Simulation summary

With rev-vdW-DF2, we obtain for solid Pd(C8H8F6NO2)2 (C8H8F6NO2 has SMILES COCCN=C(C=C([O-])C(F)(F)F)C(F)(F)F) (molecular solid with P-1 symmetry, 2-formula-unit primitive cell, idealized ordered version of a disordered crystal) a lowest Γ-point optical phonon wavenumber of 22 cm^-1.